At the r2SCAN+rVV10 level, InAsSe (space group #62) shows a shear modulus G of 13 GPa and a Young's modulus of 33 GPa.

At the r2SCAN+U level, FeSO4 (space group Pnma) shows a shear modulus G of 40 GPa and a Young's modulus of 102 GPa.

At the r2SCAN+rVV10 level, Zr2InSe4 (space group #10) shows a shear modulus G of 20 GPa and a Young's modulus of 51 GPa.

According to r2SCAN+rVV10, Ga2ScTe4 (space group #166) has a shear modulus G of 14 GPa and a Young's modulus of 38 GPa.

According to DFT-r2SCAN, YAuZn11 (space group C2/m) has a shear modulus G of 52 GPa and a Young's modulus of 132 GPa.

According to DFT-r2SCAN, NbPt2 (space group Immm) has a shear modulus G of 114 GPa and a Young's modulus of 299 GPa.

At the r2SCAN+U level, Ca2MnTiO6 (space group P21/c) shows a shear modulus G of 114 GPa and a Young's modulus of 287 GPa.

At the r2SCAN+U level, KMn3O6 (space group Cm) shows a shear modulus G of 32 GPa and a Young's modulus of 82 GPa.

At the r2SCAN+rVV10 level, Cs2SnSb2S6 (space group P-3) shows a shear modulus G of 16 GPa and a Young's modulus of 41 GPa.

According to DFT-r2SCAN, B2 PdSc has a shear modulus G of 40 GPa and a Young's modulus of 109 GPa.

At the DFT-r2SCAN level, GaAgMg (space group #71) shows a shear modulus G of 24 GPa and a Young's modulus of 65 GPa.

According to r2SCAN+rVV10, Zr2LiS4 (space group #227) has a shear modulus G of 21 GPa and a Young's modulus of 57 GPa.

According to DFT-r2SCAN, GaAu3Ba4 (space group #25) has a shear modulus G of 11 GPa and a Young's modulus of 30 GPa.

According to DFT-r2SCAN, Mg2SnSiAs4 (space group I-4) has a shear modulus G of 28 GPa and a Young's modulus of 73 GPa.

At the DFT-r2SCAN level, LiN (space group #71) shows a shear modulus G of 50 GPa and a Young's modulus of 120 GPa.

At the DFT-r2SCAN level, ZnHg2Se3 (space group #44) shows a shear modulus G of 18 GPa and a Young's modulus of 48 GPa.

According to r2SCAN+rVV10, ScTiSn (space group P4/nmm) has a shear modulus G of 41 GPa and a Young's modulus of 108 GPa.

At the r2SCAN+rVV10 level, Cd2Mg2TeSe3 (space group #8) shows a shear modulus G of 15 GPa and a Young's modulus of 41 GPa.

According to DFT-r2SCAN, Ta3Zr5Ra3LiO21 (space group #36) has a shear modulus G of 71 GPa and a Young's modulus of 184 GPa.

At the r2SCAN+U level, MnMgGe2O6 (space group #146) shows a shear modulus G of 88 GPa and a Young's modulus of 229 GPa.

According to DFT-r2SCAN, CaGd2Te4 (space group P2/m) has a shear modulus G of 22 GPa and a Young's modulus of 55 GPa.

At the r2SCAN+rVV10 level, Ga5P3Se3 (space group #25) shows a shear modulus G of 38 GPa and a Young's modulus of 94 GPa.

According to r2SCAN+D4, SbAs (antimony arsenide) (space group #160) has a shear modulus G of 29 GPa and a Young's modulus of 71 GPa.

According to DFT-r2SCAN, Ag2SrSiS4 (space group #23) has a shear modulus G of 20 GPa and a Young's modulus of 52 GPa.

At the DFT-r2SCAN level, ZnCdSeS (space group #160) shows a shear modulus G of 22 GPa and a Young's modulus of 59 GPa.

At the r2SCAN+rVV10 level, CuSe3Br (space group #53) shows a shear modulus G of 14 GPa and a Young's modulus of 35 GPa.

At the DFT-r2SCAN level, ZnHg2MgSe4 (space group #82) shows a shear modulus G of 18 GPa and a Young's modulus of 48 GPa.

According to DFT-r2SCAN, Fe4CoGe (space group P4/mmm) has a shear modulus G of 77 GPa and a Young's modulus of 200 GPa.

According to r2SCAN+rVV10, Sn3Sr14As12 (space group #146) has a shear modulus G of 27 GPa and a Young's modulus of 66 GPa.

At the DFT-r2SCAN level, Ba3SiO5 (tribarium silicate) (space group #140) shows a shear modulus G of 40 GPa and a Young's modulus of 103 GPa.

According to r2SCAN+rVV10, Zn2HgMg2Se5 (space group #119) has a shear modulus G of 20 GPa and a Young's modulus of 53 GPa.

At the DFT-r2SCAN level, Mg2BaP2 (space group #164) shows a shear modulus G of 41 GPa and a Young's modulus of 98 GPa.